First-principles data

Sc2CrAuC in P4/mmm, #123, at 4 GPa
functional: PBEsol
remark: without LO-TO splitting
highest-frequency Γ mode without LO–TO splitting: 729 1/cm

ordered ZnS0.2Te0.8 in Imm2, #44
functional: r²SCAN
remark: without LO-TO splitting
highest-frequency Γ mode without LO–TO splitting: 294 1/cm

ScGe2 in Cmcm
functional: LDA
remark: without LO-TO splitting
highest-frequency Γ mode without LO–TO splitting: 284 1/cm

PNO in Cc, #9
functional: LDA
remark: without LO-TO splitting
highest-frequency Γ mode without LO–TO splitting: 1257 1/cm

ordered ZnS0.25Se0.75 in I-42m, #121, +2% uniaxial strain along [001]
functional: PBEsol
remark: without LO-TO splitting
highest-frequency Γ mode without LO–TO splitting: 296 1/cm

Hg5S3Te2 in I-4m2
functional: LDA
remark: without LO-TO splitting
highest-frequency Γ mode without LO–TO splitting: 260 1/cm

Cu4SnPbS6 in Cm
functional: PBEsol
remark: without LO-TO splitting
highest-frequency Γ mode without LO–TO splitting: 325 1/cm

TiIn in P4/mmm, #123
functional: r²SCAN
remark: without LO-TO splitting
highest-frequency Γ mode without LO–TO splitting: 236 1/cm